DFT results

α-cristobalite SiO2(101) with 4.9 single silanols per nm², band of the Si-O stretch of OH bonded to Si (the higher in wavenumber of 2 such; one mode per cell) at the reacting site after the step O-SiH3* + H2O → O-SiH2(OH)* + H2 (earlier: SiH3(NiPr2) binds at O-H and loses NiPr2 as HNiPr2), 1.6 nm² cell / rev-vdW-DF2 (remark: the product may have lower forms) / avg. bond length (stretching bonds): 1.630 Å